Simulation summary

When In-site Hg (Hg_In) in c-indium(III) oxide (charge 0, spin 1/2, on the In site with 6 O at a mean 2.19 Å, about C2 symmetry) is calculated with r2SCAN on HSE06 geometries, the net spin on all the Hg atoms is 0.21 electrons, the net spin on all the In atoms is -0.01 electrons and the net spin on all the O atoms is 0.81 electrons.